- TiN(100) with 3 Cl substituted for each N at 1.4 per nm², from the bare surface, recoil ejection of TiCl from the surface, outward-normal kick to the whole TiCl group incl. shared ligands, 4 Ti-N and 3 Cl-Ti bonds to the surface, Ti 2.53 Å below the highest atom, 0.71 nm² cell, 0 K: r2SCAN average Ti-N bond length to the surface before the kick 2.07 Å, average Cl-Ti bond length to the surface before the kick 2.72 Å, intragroup Ti-Cl bond length before the kick 2.72 Å, pre-recoil total Bader charge of the fragment 0.92 e, QTAIM charge of the kicked Ti atom prior to the kick 1.68 e, mean Bader charge on the bonded N neighbors before the kick -1.70 e